DFT results

crystal & system & theory & remark & result \\
\hline
fluorinated MgO(111), with 13.1 bridging F per nm² & band of the antisymmetric Mg-F stretch of F bonded to three Mg (mixed with the motion of the slab's own bonds; 15 modes per cell), cell covering 0.9 square nanometres & rev-vdW-DF2 & such values missed their lab check in r2SCAN+rVV10 & intensity-weighted centroid of the harmonic frequencies 403 cm^-1 \\
Co(CO)$_3$(NO) adsorbed on the hydroxylated monoclinic HfO$_2$ ($\bar{1}$11) surface (2.3 terminal OH/nm² and 2.3 bridging OH/nm²) & intact molecule, surface coverage 0.76 nm^-2 & r2SCAN+rVV10 & a bond of the surface opens & net Bader charge of the adsorbate -0.24 e; adsorbate-induced shift of the vacuum level 0.30 eV \\
amorphous In-Zn-O with In:Zn = 1:1 & O atom (neighbours Zn at 2.04 Å (which has 4 O), Zn at 2.07 Å (4 O), In at 2.15 Å (5 O), In at 2.21 Å (6 O); 2.74 Å from the defect) at an O vacancy (charge 0; the missing O was bonded to 2 In and 2 Zn; nearest metals Zn at 1.6 Å, In at 2.0 Å, Zn at 2.1 Å, In at 2.3 Å and Zn at 3.4 Å), 1 eV broadening applied, energy calibrant: measured ZnO peak & LAK with a full core hole on r2SCAN geometries & such values missed their lab check; a learned potential made the glass; it may ionize in a larger cell & onset energy of the oxygen K-edge NEXAFS spectrum at the 0.25 Mb level 531.29 eV; O K-edge XAS intensity-weighted average energy (IWAE, 528–548 eV) 538.21 eV; 1st peak energy in O K-XANES (of 2 peaks) 533.2 eV; absorption peak position E$_{peak}$ at the O K edge (peak 2 of 2) 537.2 eV \\
clean Mo(110) & MoOCl4 adsorbed on a full inhibitor layer of aniline (bound by aniline → C6H6N* + ½ H2; 2.6 per nm²), cell footprint 1.54 nm² & r2SCAN+rVV10 & the adsorbed precursor is ionized, so this holds only at about one per cell & closest approach of the molecule's Cl to any inhibitor H atom 2.27 Å; height of the precursor Mo atom above the topmost heavy atom of the undisturbed layer 3.4 Å; total Bader charge of the adsorbed molecule -0.87 e \\